Simulation summary

formula; symmetry; case; functional; result
C38-type MnAlGe; -; (100) face, t_film = 3.9 Å; PBEsol; "mean distance to the nearest neighbour 2.498 Å; distance between the film's outermost nuclei 2.623 Å; shortest distance between two atoms 2.492 Å"
tetradymite-type Sb2SeTe2; -; atomically thin sheet, number of layers: 1; PBE+D3(BJ); "mean distance to the nearest neighbour 2.981 Å; height between the outermost atoms 7.082 Å; lattice constant a 4.166 Å"
2H-LaBr2; -; atomically thin sheet, thickness of 2 layers; PBE+D3(BJ); "mean distance to the nearest neighbour 3.035 Å; height between the outermost atoms 10.72 Å; mean spacing of the layers 6.877 Å"
hcp Lu; -; (0001) face, t_film = 21.9 Å; PBE; "mean distance to the nearest neighbour 3.389 Å; distance between the film's outermost nuclei 19.12 Å; shortest distance between two atoms 3.374 Å"
Sn4SeS7; -; sheet; LDA; "mean distance to the nearest neighbour 2.564 Å; height between the outermost atoms 3.092 Å; lattice constant a 7.273 Å; mean distance from S to its 3 nearest neighbours 2.557 Å; mean distance from Se to its 3 nearest neighbours 2.661 Å"
Nb; -; (111) film, about 8 Å thick, with Mo for the outermost Nb; PBEsol; "mean distance to the nearest neighbour 2.629 Å; height between the outermost atoms 6.720 Å; distance from a replaced site to the nearest atom of the rest of the film 2.469 Å"
Mo; Im-3m; (110) face, t_film = 11.2 Å; PBE; "mean distance to the nearest neighbour 2.661 Å; distance between the film's outermost nuclei 8.734 Å; shortest distance between two atoms 2.642 Å"
β-Ag2Te; -; (010) face, t_film = 8.8 Å; PBEsol; "mean distance to the nearest neighbour 2.723 Å; distance between the film's outermost nuclei 7.951 Å; shortest distance between two atoms 2.694 Å"